Compound  Space group  Case  Theory  Remark  Result
θ-aluminium oxide  #12  hafnium–nitrogen defect pair (Hf_Al–N_O), charge -1, spin 1/2, on the Al site with 6 O at a mean 1.93 Å and the O site with 4 Al at a mean 1.93 Å, about Cs symmetry, nucleus: Hf with 1 N at 2.02 Å and 5 O at 2.04 to 2.29 Å, part of the defect and with the most spin  PBEsol on HSE06 geometries  -  net spin within the atom's Voronoi cell 0.320 electrons
4H-SiC  P63mc  Ti on Si's site next to interstitial C, 4H polytype, charge +1, spin 1/2, on the quasi-cubic site of Si, about Cs symmetry, nucleus: Ti with 6 C at 1.98 to 2.59 Å, part of the defect, 2.31 Å from the atom with the most spin  PBEsol on HSE06 geometries  this charge is never the stable one  net spin within the atom's Voronoi cell 0.275 electrons
hexagonal La2O3  P-3m1  Sr on La's site next to a vacancy of O, charge 0, spin 1/2, on the O site with 6 La at a mean 2.73 Å, about Cs symmetry, nucleus: La with 7 O at 2.36 to 2.72 Å, 6.18 Å from the atom with the most spin  r²SCAN on HSE06 geometries  -  net spin within the atom's Voronoi cell 0.001 electrons
ZB gallium monoarsenide  -  chromium incorporated on the gallium sublattice (Cr_Ga), charge -1, spin 2, about Cs symmetry, nucleus: Ga with 4 As at 2.41 to 2.46 Å, 4.07 Å from the atom with the most spin, mean of 2 alike  r²SCAN on HSE06 geometries  -  net spin within the atom's Voronoi cell 0.018 electrons
diamond cubic elemental silicon  -  gold–bismuth defect pair (Au_Si–Bi_Si), charge -1, spin 1/2, about C1 symmetry, nucleus: Si with 3 Si at 2.32 to 2.36 Å and 1 Au at 2.37 Å, 3.91 Å from the atom with the most spin  PBEsol on HSE06 geometries  -  net spin within the atom's Voronoi cell 0.129 electrons
β-trisilicon tetranitride  #176  rhodium interstitial (Rh_i), charge +2, spin 1/2, about Ci symmetry, nucleus: Si with 4 N at 1.72 to 1.80 Å, 3.45 Å from the atom with the most spin, mean of 2 alike  r²SCAN on HSE06 geometries  -  net spin within the atom's Voronoi cell 0.000 electrons
monoclinic hafnium dioxide  #14  silicon–yttrium defect pair (Si_Hf–Y_Hf), charge 0, spin 1/2, about C1 symmetry, nucleus: Hf with 7 O at 2.05 to 2.23 Å, 2.16 Å from the atom with the most spin  PBEsol on HSE06 geometries  a lower, rearranged state exists  net spin within the atom's Voronoi cell -0.003 electrons
zinc-blende SiGe  #216  niobium incorporated on the silicon sublattice (Nb_Si), an ordered alloy, charge 0, spin 1/2, about D2d symmetry, nucleus: Si with 4 Ge at 2.39 to 2.40 Å, 3.97 Å from the atom with the most spin, mean of 8 alike  hybrid DFT (HSE06)  -  net spin within the atom's Voronoi cell 0.009 electrons; s-projected spin magnetization within the atom's PAW sphere 0.003 electrons; p-projected spin magnetization within the atom's PAW sphere 0.003 electrons
HfSiO4  I41/amd  Si on Hf's site next to Si on Hf's site, charge +1, spin 1/2, about C1 symmetry, nucleus: Hf with 8 O at 2.07 to 2.30 Å, 4.23 Å from the atom with the most spin  DD-PBE0 on HSE06 geometries  -  net spin within the atom's Voronoi cell 0.000 electrons
zirconium(IV) silicate  #141  aluminum–phosphorus defect pair (Al_Si–P_Si), charge +1, spin 1/2, about Cs symmetry, nucleus: P with 4 O at 1.54 Å, part of the defect, 5.24 Å from the atom with the most spin  PBEsol on HSE06 geometries  -  net spin within the atom's Voronoi cell 0.000 electrons
wurtzite ZnO  P63mc  Tc on Zn's site, charge +3, spin 1, about C3v symmetry, nucleus: Tc with 5 O at 1.83 to 2.11 Å, part of the defect and with the most spin  PBEsol on HSE06 geometries  -  net spin within the atom's Voronoi cell 1.381 electrons
zinc-blende GaP  F-43m  Li on Ga's site, charge -1, spin 1/2, about C3v symmetry, nucleus: P with 3 Ga at 2.31 to 2.33 Å and 1 Li at 2.33 Å, 3.94 Å from the atom with the most spin, mean of 3 alike  DD-PBE0 on HSE06 geometries  -  net spin within the atom's Voronoi cell 0.035 electrons
hafnium zirconate  #7  tungsten–vacancy defect pair (W_Hf–Va_Hf), polar orthorhombic phase, Hf and Zr in alternate (001) planes, charge -3, spin 1/2, about C1 symmetry, nucleus: W with 7 O at 1.82 to 2.32 Å, part of the defect and with the most spin  PBEsol on HSE06 geometries  -  net spin within the atom's Voronoi cell 0.657 electrons
diamond (carbon)  -  substitutional lithium (Li_C), charge -1, spin 1, about Cs symmetry, nucleus: C with 3 C at 1.47 to 1.49 Å and 1 Li at 1.68 Å, 2.85 Å from the atom with the most spin  r²SCAN on HSE06 geometries  -  net spin within the atom's Voronoi cell 0.141 electrons
rutile tin(IV) oxide  #136  aluminum–gallium defect pair (Al_Sn–Ga_Sn), charge -1, spin 1/2, about Cs symmetry, nucleus: Sn with 6 O at 2.04 to 2.11 Å, 3.6 Å from the atom with the most spin  hybrid DFT (HSE06)  -  net spin within the atom's Voronoi cell 0.000 electrons
monoclinic ZrO2  P21/c  F on O's site next to N on O's site, charge -1, spin 1/2, on the O site with 4 Zr at a mean 2.21 Å and the O site with 3 Zr at a mean 2.09 Å, about C1 symmetry, nucleus: Zr with 7 O at 2.05 to 2.30 Å, 3.3 Å from the atom with the most spin  DD-PBE0 on HSE06 geometries  -  net spin within the atom's Voronoi cell 0.066 electrons
rutile TiO2  P42/mnm  Mn on Ti's site, charge +1, spin 2, about C1 symmetry, nucleus: Mn with 6 O at 1.86 to 1.96 Å, part of the defect and with the most spin  PBEsol on HSE06 geometries  a lower, rearranged state exists  net spin within the atom's Voronoi cell 2.610 electrons
quartz-type germanium oxide  -  hafnium–phosphorus defect pair (Hf_Ge–P_Ge), charge 0, spin 1/2, about C1 symmetry, nucleus: P with 4 O at 1.53 to 1.56 Å, part of the defect, 3.55 Å from the atom with the most spin  DD-PBE0 on HSE06 geometries  this charge is never the stable one  net spin within the atom's Voronoi cell 0.002 electrons
sinoite (disilicon dinitride oxide)  -  aluminum–boron defect pair (Al_Si–B_Si), charge 0, spin 1, about C1 symmetry, nucleus: Si with 1 O at 1.62 Å and 3 N at 1.66 to 1.82 Å, 3.23 Å from the atom with the most spin  PBEsol on HSE06 geometries  -  net spin within the atom's Voronoi cell -0.005 electrons
alpha-quartz SiO2  P3221  Ag on Si's site, charge +1, spin 1, about C1 symmetry, nucleus: Si with 4 O at 1.59 to 1.70 Å, 1.7 Å from the atom with the most spin, mean of 2 alike  PBEsol on HSE06 geometries  a lower, rearranged state exists; may be spin-contaminated  net spin within the atom's Voronoi cell -0.005 electrons
beta-gallia  #12  lithium–hydrogen defect pair (Li_Ga–H_i), charge 0, spin 1/2, on the Ga site with 4 O at a mean 1.84 Å, about C1 symmetry, nucleus: Ga with 4 O at 1.83 to 1.86 Å, 3.28 Å from the atom with the most spin  DD-PBE0 on HSE06 geometries  -  net spin within the atom's Voronoi cell -0.002 electrons
diamond-cubic Ge  Fd-3m  Pt on Ge's site, at the measured lattice, charge -1, spin 1/2, about Cs symmetry, nucleus: Ge with 1 Pt at 2.39 Å and 3 Ge at 2.44 to 2.49 Å, 2.39 Å from the atom with the most spin, mean of 2 alike  DD-PBE0 on HSE06 geometries  sensitive to the k-mesh  net spin within the atom's Voronoi cell 0.103 electrons
cubic yttrium(III) oxide  -  aluminum–nitrogen defect pair (Al_Y–N_O), charge +2, spin 1/2, on the Y site with 6 O at a mean 2.28 Å, about C1 symmetry, nucleus: Y with 6 O at 2.19 to 2.54 Å, 3.47 Å from the atom with the most spin  PBEsol on HSE06 geometries  -  net spin within the atom's Voronoi cell 0.006 electrons
ZB indium monophosphide  -  platinum incorporated on the indium sublattice (Pt_In), charge +1, spin 1, about Cs symmetry, nucleus: Pt with 4 P at 2.32 to 2.36 Å, part of the defect and with the most spin  r²SCAN on HSE06 geometries  the ground state is unsure  net spin within the atom's Voronoi cell 0.561 electrons